Computed values

Q: What does PET-OMAD-S (machine-learned potential) give for an ordered Hf₀.₅Zr₀.₅O₂(001) slab (#4) (5.2 Å film)?
A: The surface energy per unit area is 2.22 J/m².

Task: estimate the r²SCAN result for the (11-20) surface of TaWN2 (P-6m2) (4.3 Å film).
Answer: surface energy per unit area 2.69 J/m²

Q: What does optB88-vdW give for the (0001) surface of B6P (R-3m) (7.9 Å film) (remark: doubtful: it includes the strain energy of another functional's geometry)?
A: The surface energy per unit area is 3.09 J/m².

Task: estimate the PET-MAD-S 1.6+D3(BJ) (machine-learned potential) result for MoWS₃Se (#6).
Answer: average volume per atom 18.5 Å³/atom

Task: estimate the GGA-PBEsol result for ordered NiGe₀.₅Si₀.₅ (#31).
Answer: E_f -0.47 eV/atom

Q: What does GGA-PBEsol give for a neutral O vacancy in rock-salt MnO (Fm-3m) (32-atom cell) (remark: not the ground state)?
A: The density of states within about 0.4 eV of the Fermi energy is 0.560 states/eV per atom, the spin polarization around the Fermi energy is 10.93 %, the total magnetic moment per cell is 70.92 μ_B and the max. atomic spin moment m_s is 4.134 μ_B.

Q: What does optB88-vdW give for a neutral H interstitial in TiTaAl4 (Amm2) (36-atom cell, from the pure elements) (remark: doubtful: it includes the strain energy of another functional's geometry)?
A: The ΔE_f is 0.47 eV.

Task: estimate the DFT-LDA result for ZrAl₂O₅ (#63).
Answer: average electron effective mass 1.46 m_0

Q: What does GGA-PBE give for a MnCdTe₂(101̄0) slab (#164) (7.3 Å film) (remark: not the ground state)?
A: The magnetization M is 1.20 μB per atom.

Q: What does HSE06@PBE give for an ordered Hg₀.₅Zn₀.₅S(112̄0) slab (#156) (5.9 Å film)?
A: The calculated minimum direct energy gap is 2.805 eV.

Task: estimate the vdW-DF-cx result for Mo₂W (#164) (under +1.2% of biaxial strain in the (0001) plane ({111} on the underlying cubic axes)).
Answer: density of states within about 0.4 eV of the Fermi energy 0.610 states/eV per atom

Q: What does PET-MAD-S 1.6+D3(BJ) (machine-learned potential) give for TiHfBr₅Cl₃ (#1)?
A: The average volume per atom is 29.2 Å³/atom.

Q: What does GGA-PBEsol give for a FeB-type titanium monosilicide(001) slab (#62) (10.0 Å film)?
A: The density of states within about 0.2 eV of the Fermi energy is 0.873 states/eV per atom.

Q: What does PBE+D3 give for a slab model of the (001) surface of magnesium monoxide (about 8 Å thick)?
A: The ionisation energy is 5.37 eV.

Q: What does GGA-PBE give for TiW₂HfO₈ (#47)?
A: The E_f is -2.41 eV/atom.

Q: What does GGA-PBEsol give for the (010) surface of GeSiN2O (Cc) (5.6 Å film)?
A: The mean nearest-neighbour distance is 1.676 angstrom, the slab thickness d between the centres of the outermost atoms is 4.344 angstrom and the shortest interatomic distance is 1.624 angstrom.